DFT results

HISS predicts that the (Sr_Hf + Hᵢ) complex in baddeleyite-type HfO₂ (spin-polarized, total moment 1 μB at charge state -2 and 0 μB at charge state -3) (remark: one charge is never the lowest (negative U); the pair isn't bound at some charges; one vibration describes it poorly; the host also self-traps holes; such barriers missed their lab check, and real ones can be far lower) has an E_b (Marcus), hole capture, q = -3 of 0.21 eV.